First-principles data

compound  system  theory  remark  result
the gas-phase dissociative electron attachment e⁻ + NiHCl → NiCl + H⁻  -  ωB97M-V//ωB97X-D3(BJ)  not checked against measurements; an electronic state is unsure  thermochemical threshold energy at 0 K 1.58 eV
the gas-phase ligand exchange YCl3 + AlH3 → YHCl2 + AlH2Cl  -  PW6B95-D3(BJ)//ωB97X-D3(BJ)  not checked against measurements  reaction enthalpy at 298 K 69.8 kJ/mol
initially bare monoclinic ZrO2(-111), after adsorbing 6.8 HCl per nm²  1.33 nm² cell  r²SCAN+rVV10  a rebuilt layer, which a real surface needn't reach; from a provisional projection  mean ICOHP of the intact back bonds to O before the modification (surface Zr bonded to 1 Cl of the added atoms) -3.89 eV; mean ICOHP of the intact back bonds to O after the modification (surface Zr bonded to 1 Cl of the added atoms) -4.10 eV
Al-doped polar orthorhombic ZrO2 (Pca2₁) with Al on 6.25% of cation sites and charge-compensating vacancies on 1.56% of O sites  (001) film, +1% epitaxial strain, one Zr30Al2O63 SQS supercell  LDA  not checked against measurements  lattice constant a 5.242 Å; lattice constant b 5.050 Å; lattice constant c 4.987 Å
parallel bilayer heterostructure with the top SnSe2 layer translated over the bottom GaSe layer from AbbA BcA to AbbA CaB stacking  bottom-up stacking notation, uppercase anions, strained into a commensurate 1×1 cell  r²SCAN+rVV10  not checked against measurements  lattice constant 3.780 Å; biaxial strain of the GaSe layer 0.79 %; biaxial strain of the SnSe2 layer -0.92 %; change in the electrostatic potential step (vacuum above minus below) 53.9 mV; switchable 2D polarization (half the magnitude of the change in the vertical dipole per area) 0.239 pC/m; interlayer binding energy (in AbbA BcA stacking) 15.36 meV/Å²
amorphous HfO2 with 6.7 OH per nm²  Cl atom (bonded to Ta; accepting an H bond from O; one of 3 alike) of intact adsorbed TaCl5, coverage 0.84 per nm²  PBEsol ΔSCF on r²SCAN+rVV10 geometries  not checked against measurements; one small patch, and a learned potential made the glass; a bond of the surface opens  core-level Cl 2p3/2 binding-energy shift (relative to Cl bonded to Ta in gaseous TaCl5, 2.32 Å from its heavy neighbour) -2.58 eV
monoclinic gallium oxide  Ga-site Ta, octahedrally coordinated Ga site, charge state +2, 1×10²⁰ defects per cm³, relaxation time approximation at 300 K, excluding scattering by free carriers  r²SCAN + T-matrix and Boltzmann transport  this method missed its lab check on dopants that give free carriers; the defect's scattering is probably a little low  phonon frequency (below which 50% of the heat is carried) 1.9 THz; phonon mean free path (below which 50% of the heat is carried) 65 nm
clean RuAl(110) surface  surface Ru atom (bonded to 6 Al and 4 Ru, and to Cl of the adsorbate; 0.1 Å above the adsorbate-free surface's top heavy atom; one of 4 alike) beside intact adsorbed ZrCl4, coverage 1.00 × 10¹⁴ cm⁻²  PBEsol ΔSCF on r²SCAN+rVV10 geometries  its lab check passed, but had no case like this  core-level Ru 3d5/2 binding-energy shift (relative to the substrate's own line) -0.05 eV
gaseous Al(acac)I2  10 Pa in 100 Pa of N2, acac: acetylacetonate  unimolecular rate theory on ωB97M(2)//PBE0-D3(BJ)  the same calculation in ωB97M-V missed its lab check on main-group rates; faster routes may be missing  log10 of an upper bound on the total one-step unimolecular decomposition rate in s⁻¹ (100 °C) -27.5; log10 of an upper bound on the total one-step unimolecular decomposition rate in s⁻¹ (200 °C) -18.0; log10 of an upper bound on the total one-step unimolecular decomposition rate in s⁻¹ (300 °C) -12.4; log10 of an upper bound on the total one-step unimolecular decomposition rate in s⁻¹ (400 °C) -8.4; temperature at which an upper bound on the total one-step unimolecular decomposition rate reaches 0.01 s⁻¹ 660 °C
W(110) (clean surface)  reaction HfCl4 → HfCl3* + Cl* at a full inhibitor layer of benzaldehyde (bound by benzaldehyde → C7H5O* + ½ H2; 2.0 per nm²), lateral cell area: 1.48 nm²  r²SCAN+rVV10  not checked against measurements; from a constrained structure, not a true saddle; the inhibitors move aside, over an unknown barrier  transition-state energy (relative to the separated reactants) -1.54 eV; activation barrier (from the adsorbed state) 0.08 eV; shift of the transition-state energy by the inhibitor (inhibited less uninhibited surface, each at its best site) 1.48 eV
amorphous Si3N4 with 4.3 NH2 and 4.3 NH per nm²  HfCl4 adsorbed on a full inhibitor layer of methanesulfonic acid (bound by MeSO3H + NH2* → CH3SO3* + NH3; 3.4 per nm²), 1.16 nm² cell  HSE06-D3(BJ)//r²SCAN+rVV10  not checked against measurements; one patch of a glass that a learned potential made; the slab has a lower form  molecular adsorption energy (negative if bound) -1.51 eV
a-SiO2 with an OH site density of 4.1 sites/nm²  reaction O-H* + Si2H6 → O-SiH3* + SiH4, 10 Pa gas pressure, 1.45 nm² cell  transition-state theory on HSE06-D3(BJ)//r²SCAN+rVV10  r2SCAN+rVV10 missed its lab check on sticking probabilities; a higher saddle may lie on the way; an unconfirmed saddle; one patch of a glass that a learned potential made; the slab has a lower form; with estimated vibrations  log10 of the net rate per site in s⁻¹, ignoring competing reactions (150 °C) -14.7; log10 of the net rate per site in s⁻¹, ignoring competing reactions (250 °C) -11.8; log10 of the net rate per site in s⁻¹, ignoring competing reactions (350 °C) -9.9; log10 of the net rate per site in s⁻¹, ignoring competing reactions (450 °C) -8.4